r²SCAN run on YAuF6 (#14) finished: E_form = -2.81 eV atom⁻¹
rev-vdW-DF2 run on SnGeS3 (#12) finished: E_form = -0.36 eV atom⁻¹
r²SCAN run on Al3C2 (P-1), no spin finished: E_form = -0.18 eV atom⁻¹
r²SCAN+rVV10 run on YBiSnO6 (#150) finished: E_form = -2.09 eV atom⁻¹
r²SCAN+rVV10 run on Sn3Sb2Te6 (R-3m) finished: E_form = -0.20 eV atom⁻¹
r²SCAN+U run on CuVF3 (P4mm) finished: E_form = -2.48 eV atom⁻¹
r²SCAN run on Si3B2N6 (#167) finished: E_form = -0.69 eV atom⁻¹
r²SCAN+rVV10 run on LiGeTe2 (P2/m) finished: E_form = -0.46 eV atom⁻¹
r²SCAN+rVV10 run on Ti2MnNiGeSi (#31) finished: E_form = -0.68 eV atom⁻¹
r²SCAN run on Sr2Sc2Se5 (#15) finished: E_form = -2.06 eV atom⁻¹
r²SCAN run on Ca2AuO3 (#47), non-spin-polarized finished: E_form = -2.19 eV atom⁻¹
SCAN run on K3MoN3 (#63) finished: E_form = -0.54 eV atom⁻¹